Computed values

r²SCAN+rVV10 predicts that orthorhombic Cs6Cd6Te11 in #55 has an energy of formation of -0.86 eV per atom.

r²SCAN+rVV10 predicts that the (010) surface of Ag2NOF7 in P1 has a surface energy of 0.23 J/m².

r2SCAN gives MgSiSe3 in Cm a bulk modulus of 29 GPa.

HSE06 predicts that thenardite-type cadmium orthosilicate has a least vertical distance from the electrons' band to the next, near its edge, in HSE06 of 3.75 eV.

r2SCAN gives cubic CdTa2N4 in #227 a net moment of 0.00 μB per atom.

r²SCAN+rVV10 predicts that hexagonal InPbBi(11-20) in #186 has a work function of 3.89 eV.

HSE06 gives monoclinic CaDyTiTaO4N2 in #7 (remark: 4f levels left out) a calculated band gap of 2.77 eV.

Meep, on r²SCAN with the gap of HSE06 gives LaAgHf2N4 in P-3m1 a wire-grid extinction ratio at 248 nm of 46.7 dB and a wire-grid transmittance at 248 nm of 42 %.

r2SCAN gives orthorhombic RaGeO3 in #19 a density of 6.34 g/cm³, an energy above competing phases of 5 meV/atom and a cohesive energy of 5.20 eV/atom.

G0W0@r²SCAN predicts that trigonal PbGeAsO6 in #149 has a narrowing of the bands at the Fermi level by G0W0 from r2SCAN of -9 %, an occupied bandwidth by G0W0 from r2SCAN of 9.97 eV and a quasiparticle weight Z at the Fermi level by G0W0 from r2SCAN of 0.60.

r2SCAN gives SiB4As3 in I-42m (spin-orbit: if heavy) a resistivity at 300 K of a square wire 8 nm wide in r2SCAN, with any correction for spin-orbit coupling of 30.0 μΩ cm.

HSE06 gives orthorhombic AgInGaAsS2 in #44 a calculated band gap of 0.88 eV.

HSE06 predicts that ZnMn2WN4 in I-4 has a calculated band gap of 2.38 eV.

r²SCAN+U predicts that cubic ZnNiAl4O8 in #216 has a net moment of 0.00 μB per atom.

r2SCAN predicts that rhombohedral La2NiRh3 in #166 (no spin) has a density of 9.91 g/cm³, a cohesive energy of 5.44 eV/atom and a states at Fermi level of 0.518 per eV per atom.

r²SCAN+rVV10 gives hexagonal SrBeSi in #194 a volume of 21.5 Å³ per atom.

strained cells' levels (r²SCAN, without spin-orbit coupling) gives Pb7Bi4Te11Se2 in P-1 (temperature: 600, bands: hse06, carriers: electrons, doping: 19) an electrons' deformation potential of 2.0 eV.

r2SCAN gives orthorhombic Sm11Rh4Hg9 in #65 (remark: 4f moments left out) a net moment of 0.00 μB per atom.

r2SCAN gives Dy3NiAl3Ge2 in P-62m a phonon-limited resistivity at 300 K along the best direction in r2SCAN of 39.70 μΩ cm, a ratio of the highest to the lowest resistivity by direction in r2SCAN of 1.41, a phonon-limited resistivity at 77 K by Ziman's formula of 6.24 μΩ cm, a rise of the phonon-limited resistivity with temperature at 300 K in r2SCAN of 0.370 % per K, a Drude lifetime of the electrons at 300 K in r2SCAN of 10.9 fs and a plasma energy in r2SCAN of 3.20 eV.

r2SCAN predicts that the (001) surface of SiB8O8F12 in P1 has a surface energy of 0.01 J/m².

r2SCAN predicts that tetragonal Sc2Ta2C3N(100) in #139 has a work function of 3.51 eV.

r²SCAN+rVV10 gives trigonal Li15Mg9Pd11AgSn12 in #156 a least plasma energy over polarisations of 5.55 eV, a ratio of the second-greatest to the greatest of the three principal plasma energies of 1, a share of sunlight that a flat surface absorbs of 31 %, a transmittance of daylight through a film 10 nm thick of 84 %, a plasmonic quality −ε1/ε2 at 633 nm of 2.50 and a reflectance at 633 nm of 73 %.

r2SCAN predicts that the (10-11) surface of Ta2N in P-31m has a surface energy of 2.94 J/m².

r2SCAN gives tetragonal Nb2Zn5Al in #123 a net moment of 0.00 μB per atom.